Computed values

Crystal  Case  Theory  Remark  log10(reaction probability per collision from the gas) at 300 °C, site blocking by the layer ignored
reaction MoCp(CO)2(NO)* → Mo(CO)2(NO)* + (Cp)* on Mo(321) precovered with 1.8 (Cp) per nm²  1.67 nm² surface supercell  harmonic transition-state theory on rev-vdW-DF2  this method missed its lab check on clean surfaces' barriers; the barrier may be far too high, as the path may not begin at the reactant's lowest pose; may be too fast, as any rise to the separated fragments isn't counted  0.0
reaction Ru(C6H6)(chd)* → Ru(cyclo[CCHCHCHCHCH])(chd)* + H* on Ru(0001) precovered with 2.5 CN per nm²  1.59 nm² cell, chd: 1,3-cyclohexadiene  harmonic transition-state theory on rev-vdW-DF2  this method missed its lab check on clean surfaces' barriers; any barrier to entering the layer is left out  0.0